DFT results

Calculations on the reaction O-Fe(iPr-amd)* + H2 → O-FeH* + HiPr-amd (co-reactant's ligand exchange; following O-H* + Fe(iPr-amd)2 → O-Fe(iPr-amd)* + HiPr-amd; the grafted Fe is bonded to one O and one OH of the surface; iPr-amd = N,N'-diisopropylacetamidinato) on alpha-cristobalite SiO2 (101) surface, single silanol coverage 4.9 /nm² (1.63 nm² cell) with r2SCAN+rVV10 yield a zero-point correction to the activation barrier (from the adsorbed state) of 0.04 eV, a zero-point correction to the transition-state energy (relative to the separated reactants) of 0.10 eV, a zero-point correction to the adsorption energy before reaction of 0.06 eV and a zero-point correction to the reaction energy (from the separated reactants to the separated products) of 0.22 eV. Calculations on a Ga_Mg-Ga_Mg pair in B1 magnesia (charge +1, spin 1/2, about C2v symmetry, nucleus: O with 2 Ga at 2.03 to 2.27 Å and 4 Mg at 2.05 to 2.21 Å, 2.27 Å from the atom with the most spin, mean of 2 alike) with PBEsol on HSE06 geometries (remark: this charge is never the stable one) yield an isotropic ¹⁷O hyperfine coupling a of -128 MHz, an axial ¹⁷O hyperfine coupling b (A∥ = a + 2b) of -8.82 MHz, a quadrupole coupling eQVzz/h of ¹⁷O of -2.10 MHz and a net spin on the atom (in its Voronoi cell) of 0.072 electrons. With r2SCAN with a full core hole, we obtain for an O atom (neighbours In at 2.05 Å (which has 4 O), In at 2.16 Å (5 O), In at 2.31 Å (6 O), In at 2.35 Å (6 O); 2.18 Å from the defect) at an O vacancy (charge +2; the missing O was bonded to 3 In and 1 Ga; nearest metals In at 2.4 Å, In at 2.4 Å, Ga at 2.5 Å, In at 2.6 Å and Ga at 3.1 Å) in amorphous indium gallium oxide with an atomic In:Ga ratio of 1:1 (1 eV broadening, energy scale calibrated to ZnO's measured peak) (remark: such values missed their lab check; a learned potential made the glass; includes a lasting rearrangement of the glass) an onset of the O K-edge absorption (where the cross-section reaches 0.25 Mb) of 531.55 eV, a centroid of the O K-edge absorption (over 528 to 548 eV) of 538.17 eV, a peak energy of the O K-edge absorption (1st of 3 peaks) of 533.1 eV, a peak energy of the O K-edge absorption (2nd of 3 peaks) of 537.7 eV and a peak energy of the O K-edge absorption (3rd of 3 peaks) of 542.2 eV. With ωB97M-V/SMD//B3LYP-D4, we obtain for the aqueous reaction Si(OH)3-NHSi(OH)3 + HF + H3PO4 (Si–N cleavage, silicon nitride cluster model) (3 further explicit waters, etchant at 1 mol/L, its parts already together, associative path) (remark: this method missed its lab check; the change with temperature is unreliable; rough, as its top isn't a saddle; ωB97M-V's Si-N barriers are far below those from measured etch rates) a Gibbs energy barrier at 80 °C (largest rise from the reactants or any minimum reached first) of 40.6 kJ/mol, a log10 of the Eyring rate per bond in s⁻¹ (80 °C, 1 mol/L of preassociated etchant) of 6.9, a Gibbs energy barrier at 160 °C (largest rise from the reactants or any minimum reached first) of 59.7 kJ/mol and a log10 of the Eyring rate per bond in s⁻¹ (160 °C, 1 mol/L of preassociated etchant) of 5.8. Calculations on the silicon vacancy on the silicon-terminated (101) face of LaSi2 in the ThSi2 structure (ideal cut) with r²SCAN (remark: this method missed its lab check on pure metals' adatoms; its lowest form is 2 × Si vacancy plus Si adatom; a lower form of the defect may exist; may not be converged with the cell's size; uses lower magnetic states in which it wasn't relaxed; another, rearranged cut of this plane is lower; this ideal face wouldn't be stable in equilibrium) yield a migration barrier (along [010]) of 1.27 eV, a migration barrier counted from the lowest metastable state on its path (along [010]) of 1.11 eV and a saddle-point energy relative to the unreconstructed defect (along [010]) of 1.24 eV. Calculations on an O atom (neighbours Zn at 1.91 Å (which has 4 O), Zn at 1.93 Å (4 O), Zn at 1.93 Å (4 O), Zn at 2.46 Å (5 O); 3.02 Å from the defect) at interstitial H (charge -1; as H on metal; nearest metals Zn at 1.6 Å, Zn at 1.7 Å, Zn at 2.8 Å, Zn at 3.1 Å and Zn at 3.2 Å) in amorphous indium zinc oxide with an atomic In:Zn ratio of 1:3 with r²SCAN (remark: not checked against measurements; a learned potential made the glass; usually not the lowest form at this charge; includes a lasting rearrangement of the glass; without the cell's charged background, about 0.2 eV higher per unit of positive charge; with the core hole its sign may differ) yield an initial-state O 1s binding-energy shift (relative to its element's mean in the defect-free film) of -0.27 eV and an initial-state O 1s binding-energy shift (relative to the same atom without the defect) of -0.83 eV. Calculations on the reaction Hf(cyclo[CCHCHCHCH])Cp(NH)* → Hf(cyclo[CCHCHCHCH])(Cp)* + NH* on Hf/N-terminated HfN(100) with optB88-vdW//rev-vdW-DF2 (remark: this method puts whole depositions too far uphill) yield a reaction energy (each species adsorbed separately) of 1.82 eV. Calculations on Ni(Me-amd)2 adsorbed on Al/Ni-terminated NiAl(110) precovered with 2.4 Me-amd per nm² (1.64 nm² cell, Me-amd: N,N'-dimethylacetamidinate) with rev-vdW-DF2 (remark: an adsorbed state may be short-lived) yield a shortest bond from adsorbate Ni to surface Ni of 2.53 Å, a shortest bond from adsorbate Ni to surface Al of 2.63 Å, a shortest bond from adsorbate N to surface Al of 2.01 Å, a Ni-N bond length within the adsorbate of 1.95 Å, a longest C-N bond length within the adsorbate of 1.47 Å and a longest Ni-C bond length within the adsorbate of 2.25 Å. Calculations on the tetragonal (P42/nmc) phase of HfO2 doped with Mg on 6.25% of cation sites, with 3.12% of the O sites vacant for charge compensation (clamped to the polar phase's (111) plane at -2% biaxial strain, in its own lowest orientation, one quasi-random Hf30Mg2O62 cell) with GGA-PBEsol (remark: the same calculation in r2SCAN+rVV10 missed its lab check; the tetragonal cell is distorted, and is tetragonal only on average) yield a mean static permittivity (at fixed strain) of 40.7, a static permittivity normal to the film (at fixed strain, with its fourfold axis at about 55° to the film's normal) of 50.8, a lowest principal static permittivity (at fixed strain) of 17.7, a middle principal static permittivity (at fixed strain) of 40.5 and a highest principal static permittivity (at fixed strain) of 63.9. With PBEsol at r2SCAN's lattice, we obtain for a P_N-F_i pair in wurtzite gallium(III) nitride (charge +3, C1 symmetry, local vibrational mode: the 3rd highest of 5, mainly a stretch of Ga-P, in a phonon gap) (remark: its lab check passed, but had no case like this; the structure may be metastable in r2SCAN) a harmonic wavenumber of 449 cm-1. With r²SCAN, we obtain for an O atom (bonded to 2 Ga and 1 Zn; to 2 Ga and 2 Zn without the defect; 2.67 Å from the defect) at an O vacancy holding two H (charge 0; as two H on metals; the missing O was bonded to 2 Ga and 1 Zn; nearest metals Ga at 1.7 Å, Zn at 2.6 Å, Ga at 2.6 Å, Ga at 3.1 Å and Ga at 3.1 Å) in amorphous mixed oxide of indium, gallium and zinc in the atomic proportions 1:2:1 (remark: such values missed their lab check; a learned potential made the glass; includes a lasting rearrangement of the glass) a quadrupole coupling C_Q of ¹⁷O of -4.20 MHz and a field-gradient asymmetry η of 0.73. With harmonic transition-state theory on RPBE//rev-vdW-DF2, we obtain for the dissociation of adsorbed MoOCl3 into adsorbed MoOCl2 and Cl on CH3-precovered Mo(110) (7.1 CH3 per nm²) (1.12 nm² cell) (remark: the barrier may be too high, as the path starts above the reactants' lowest state; the saddle has no imaginary mode on a rigid slab; the layer rearranges into a higher form than its reference, and a lower one may exist; an earlier saddle may be higher; may be too fast, as any rise to the separated fragments isn't counted) a log10 of the reaction probability per collision from the gas (300 °C, if the layer doesn't block it) of -18.6. With r²SCAN, we obtain for Ir on Mo's site in Mo2C (Pbcn) (remark: not checked against measurements) a solution energy (against bulk Ir and bulk Mo) of 1.19 eV. Calculations on Ga diffusion via vacancies in tantalum mononitride (No. 189) (on Ta's site, paired with a vacancy of Ta) with RPBE on r2SCAN geometries (remark: not checked against measurements; activation energies built on it missed their lab check) yield a migration barrier (within the (001) plane) of 4.33 eV, a upper bound on the migration barrier (in all three dimensions) of 5.25 eV and a top of the highest hop in which the guest moves (above the lowest guest-vacancy pair) of 3.78 eV. With HSE, we obtain for a S_C-O_i pair in 4H-carborundum (4H polytype, charge +1, spin 1/2, on the quasi-cubic site of C, about C1 symmetry, nucleus: C with 4 Si at 1.86 to 1.90 Å, 2.73 Å from the atom with the most spin) (remark: this charge is never the stable one) a principal ¹³C hyperfine value (smallest in size) of 25.4 MHz, a principal ¹³C hyperfine value (middle in size) of 25.7 MHz, a principal ¹³C hyperfine value (largest in size) of 42.6 MHz and a core-polarization part of the isotropic ¹³C hyperfine coupling of -5.51 MHz. Calculations on Na on Al's site in wurtzite AlN (P63mc) (charge -1, spin 1/2, about Cs symmetry, nucleus: Al with 4 N at 1.81 to 1.91 Å, 5.12 Å from the atom with the most spin, mean of 2 alike) with PBEsol on HSE06 geometries (remark: the isotropic part lacks core polarization) yield an isotropic ²⁷Al hyperfine coupling a of -2.99 MHz and an axial ²⁷Al hyperfine coupling b (A∥ = a + 2b) of 0.50 MHz.